[harmonic transition-state theory on r2SCAN+rVV10//rev-vdW-DF2] reaction Ir(MeCp)(chd)* + O* → Ir(MeCp)* + cyclo[CH(O)CHCH2CH2CHCH]* on Ir(100), chd: 1,3-cyclohexadiene (remark: the same calculation in rev-vdW-DF2 missed its lab check on barriers; an adsorbate's ring lies on the surface, and has nearly left its metal; the path may rise further; the barrier may be far too high, as the path may not begin at the reactant's lowest pose; only an estimate, as no saddle converged): log10 of the forward rate constant in s⁻¹ at 200 °C, per site at unit coverages = -2.4, log10 of the forward rate constant in s⁻¹ at 300 °C, per site at unit coverages = 0.2, log10 of the forward rate constant in s⁻¹ at 400 °C, per site at unit coverages = 2.1